{"compound": "CuAl8", "system": "(100) slab, ≈8-Å-thick layer, film plane {110} in the underlying cubic frame", "method": "BEEF-vdW", "E_vac − E_F [eV]": 4.04}
{"compound": "MoGaO4", "space_group": "I41md", "system": "(110) surface, 9.2 Å film", "method": "PBEsol+DMFT", "largest long-lived d-shell local moment in the paramagnetic state [μB]": 1.492, "largest instantaneous d-electron local moment [μB]": 2.029}
{"compound": "Y6AgAuZn4", "space_group": "I4/mmm", "method": "r2SCAN+rVV10", "average DOS within approximately ±0.4 eV of the Fermi level [states/eV per atom]": 0.680}
{"compound": "GaAl3BAs5(100) surface", "space_group": "Imm2", "system": "5.8 Å thin film", "method": "r²SCAN", "remark": "doubtful: it includes the strain energy of another functional's geometry", "surface energy σ [J/m^2]": 0.87}
{"compound": "ZnPSeS2", "space_group": "C2/m", "method": "r2SCAN+D3(BJ)", "hole eff. mass (directional harmonic avg.) [m0]": 0.628}
{"compound": "GdTaO4", "space_group": "P2/c", "system": "(010) surface, 5.5 Å film", "method": "HISS", "remark": "doubtful: the k-points may have missed a band edge, or a crossing of bands", "conduction band minimum below the vacuum level [eV]": 2.32}
{"compound": "MoPt12In3", "space_group": "P4/mmm", "system": "neutral In vacancy (site 2 of 2), 32-atom cell", "method": "SCAN+rVV10", "average DOS within approximately ±0.4 eV of the Fermi level [states/eV per atom]": 0.660}
{"compound": "Ta2Ni2GeSi", "space_group": "Pmc21", "method": "SevenNet-0 (machine-learned potential)", "volume [Å³/atom]": 13.9}